oxygen-vacancy–fluorine complex near the amorphous SiO2/amorphous InGaZnO4 interface (model no. 2), in the amorphous InGaZnO4, 1.2 Å away from interface 1 / DFT-HSE06 (remark: one site in one model; the defect moves or rebonds away from this site; a nearby site is lower; a lower structure may be missing; not checked against measurements) / E_b (positive if bound) vs. interstitial F 7.0 Å into amorphous InGaZnO4, E_F at the valence band maximum of amorphous InGaZnO4 -1.59 eV / F binding energy relative to interstitial F 7.0 Å into a-InGaZnO4, positive if bound, E_F at midgap of a-InGaZnO4 1.49 eV / F binding energy relative to interstitial F 7.0 Å into a-InGaZnO4, positive if bound, E_F at the CBM of a-InGaZnO4 1.49 eV